Computed values

When Mn7 Ni9 (space group I4/mmm) is calculated with DFT-r2SCAN (remark: the magnetic order is undecided), the maximum magnetic moment on an individual atom is 3.65 μ_B, the volume magnetization μ0M is 0.35 T, the absolute spin polarisation at the Fermi level is 73 % and the energy gain of the FM state over the most stable alternative spin configuration is -3 meV per magnetic atom.